Calculated properties

Compound; Symmetry; System; Theory; Result
BiSbSeTe2; C2/m, #12; 2D sheet, thickness of 2 layers; HSE06@PBE; VBM depth below vacuum 5.16 eV
rock-salt HfN; Fm-3m; neutral N interstitial, 32-atom cell; DFT (PBEsol); D(E) averaged from about 0.4 eV below to about 0.4 eV above EF 0.281 states/eV per atom
AlCNbTi; P-6m2, #187; (11-20) face, 6.2 Å thick film; r2SCAN meta-GGA; workfunction 3.37 eV
Ge3Sn4; C2/m, #12; (001) face, 18.5 Å thick film; r2SCAN meta-GGA; D(E) averaged from about 0.2 eV below to about 0.2 eV above EF 0.455 states/eV per atom